DFT results

We ran HSE on PbS2Sn (Pmc21) and found that its calculated direct band gap is 1.47 eV and its calculated energy gap including spin-orbit interaction is 0.84 eV. Experiment gives PbS2Sn (Pnma) an optical gap of 1.05 eV.

When ordered BaHf0.5Ti0.5O3 (Fm-3m) (spin-restricted) is calculated with r²SCANh, the calculated direct band gap is 3.77 eV and the density is 7.34 g/cm^3.

We ran HSE on Ga2Si2O7 (P21/c) and found that its calculated direct band gap is 5.86 eV.

When As4GeTe7 (P-3m1) is calculated with HSE, the calculated direct band gap is 0.64 eV and the calculated energy gap including spin-orbit interaction is 0.31 eV.